V2MoFe (P4/mmm)
functional: r2SCAN
Re ε_r at 633 nm wavelength: 4.6
imaginary part of the dielectric constant at a wavelength of 633 nm: 31

AuNb2Ru (No. 123)
functional: r2SCAN
Re ε_r at 633 nm wavelength: -3.8
imaginary part of the dielectric constant at a wavelength of 633 nm: 31

B2Ca2PdPt6Sr (No. 166)
functional: r2SCAN
Re ε_r at 633 nm wavelength: -7.4
imaginary part of the dielectric constant at a wavelength of 633 nm: 17

BaBi2Zn (No. 139)
functional: r²SCAN+rVV10
Re ε_r at 633 nm wavelength: 11
imaginary part of the dielectric constant at a wavelength of 633 nm: 8.9

Rh7Y (No. 225)
functional: r2SCAN
Re ε_r at 633 nm wavelength: -26
imaginary part of the dielectric constant at a wavelength of 633 nm: 23

Ir2RuSc8 (No. 12)
functional: r2SCAN
Re ε_r at 633 nm wavelength: 5.5
imaginary part of the dielectric constant at a wavelength of 633 nm: 18

Cu4GaGe (Imma)
functional: r2SCAN
Re ε_r at 633 nm wavelength: -12
imaginary part of the dielectric constant at a wavelength of 633 nm: 16

ZrTi2Ru (Immm)
functional: r2SCAN
Re ε_r at 633 nm wavelength: 1.5
imaginary part of the dielectric constant at a wavelength of 633 nm: 28